DFT results

## AgAs2 (P21/c)
HSE results
calculated bandgap energy: 1.01 eV

## rhombohedral LaPdGaAl intermetallic (R3m)
HSE results
calculated bandgap energy: 0.00 eV

## Ru3RhAl4 (I4/mmm), (100) surface, 10.5 Å film
HSE results
calculated bandgap energy: 0.00 eV

## rhombohedral lithium vanadium selenide (LiVSe2) (R3m)
GGA-PBEsol results
calculated bandgap energy: 0.49 eV

## InGa3N2Sb2 (R3m), (11-20) surface, 5.7 Å film
HSE results
calculated bandgap energy: 0.48 eV

## tetragonal LaFeCN (P4/nmm)
PBEsol+DMFT results
calculated bandgap energy: 0.00 eV

## monoclinic MoIr5 intermetallic (C2/m)
r²SCAN results
calculated bandgap energy: 0.00 eV

## NbMo4SSe9 (Cm)
HSE12s results
calculated bandgap energy: 0.00 eV

## rhombohedral CoNi3GeSi3 (R3)
HSE results
calculated bandgap energy: 0.00 eV

## Ba2CdB2O6, (100) film, about 8 Å thick
r²SCAN results
calculated bandgap energy: 3.19 eV

## trigonal Mg3La3Cu3As5P (P31m)
PBE0 results
calculated bandgap energy: 1.64 eV

## orthorhombic scandium gallium nitride (ScGa2N3) (Cmc21), (010)-oriented surface, 8.6 Å film
N12 results
calculated bandgap energy: 1.96 eV